Simulation summary

Task: estimate the LAK on r²SCAN geometries result for a Ga atom (bonded to 5 O; 2.45 Å from the defect) at interstitial H (charge -1; as a hydroxyl; nearest metals Ga at 2.3 Å, Ga at 2.5 Å, Ga at 2.5 Å, Ga at 2.9 Å and In at 3.3 Å) in amorphous In-Ga-Zn oxide (In:Ga:Zn = 1:4:1) (remark: such values missed their lab check; a learned potential made the glass; metals trap two of the electrons, and in HSE06 such forms are almost never as stable as charge +1; includes a lasting rearrangement of the glass; the sign means little, as η is near 1).
Answer: ⁷¹Ga quadrupole coupling constant (C_Q) -23.6 MHz

Q: What does HSE06 on r²SCAN geometries give for a Ga atom (bonded to 5 O; 3.28 Å from the defect) at interstitial H (charge -1; as H on metal; nearest metals Ga at 1.7 Å, Ga at 2.0 Å, In at 3.1 Å, In at 3.1 Å and In at 3.3 Å) in amorphous In-Ga oxide (In:Ga = 1:1) (remark: such values missed their lab check; a learned potential made the glass; usually not the lowest form at this charge)?
A: The ⁷¹Ga quadrupole coupling constant (C_Q) is 11.2 MHz.